compound; space group; system; method; result
monoclinic InVO4; C2/m; -; GGA-PBEsol; lowest zone-centre optic mode frequency (negative when imaginary) 40.66 cm⁻¹
InPS3; Cmc21; -; rVV10; lowest zone-centre optic mode frequency (negative when imaginary) -153.9 cm⁻¹
TiAlSe; P4/nmm; -; GGA-PBEsol; lowest zone-centre optic mode frequency (negative when imaginary) 109.4 cm⁻¹
Fe2Co; I4/mmm; at 8 GPa; MACE-MPA-0 (machine-learned potential); lowest zone-centre optic mode frequency (negative when imaginary) 211.8 cm⁻¹
bismuth oxide (Bi2O3); R-3c; -; GGA-PBEsol; "lowest zone-centre optic mode frequency (negative when imaginary) 78.56 cm⁻¹; average κL at room temperature 1.881 W m-1 K-1; basal-plane (⊥ c) lattice thermal conductivity at room temperature 1.794 W m-1 K-1; κL along the c axis at room temperature 2.054 W m-1 K-1; κl,avg (300 K, no isotope scattering) 1.881 W m-1 K-1"
Sr4SnGeO8; C2/m; -; SevenNet-0 (machine-learned potential); lowest zone-centre optic mode frequency (negative when imaginary) 41.83 cm⁻¹
MgAs2; P21/m; -; MACE-MPA-0 (machine-learned potential); lowest zone-centre optic mode frequency (negative when imaginary) 42.03 cm⁻¹
RhGeO4; Cmmm; +2% uniaxial strain along [010], other dimensions held; MACE-MPA-0 (machine-learned potential); lowest zone-centre optic mode frequency (negative when imaginary) 92.59 cm⁻¹
MgAg2SiS4; I-42m; on the lattice of MgAg2GeS4; r2SCAN meta-GGA; "lowest zone-centre optic mode frequency (negative when imaginary) 51.13 cm⁻¹; one-third of the trace of the high-frequency dielectric tensor 5.216; n_avg (long-wavelength limit, mean over directions) 2.284"
NiPtF6; R-3; +1.5% biaxial strain in the (10-10) plane, other dimensions held; r2SCAN meta-GGA; lowest zone-centre optic mode frequency (negative when imaginary) 144.1 cm⁻¹
SrCaIr2Fe2Si4; C222; -; GGA-PBEsol; lowest zone-centre optic mode frequency (negative when imaginary) 110.7 cm⁻¹
Ba2TiCuN; P4/mmm; -; GGA-PBEsol; lowest zone-centre optic mode frequency (negative when imaginary) -183.0 cm⁻¹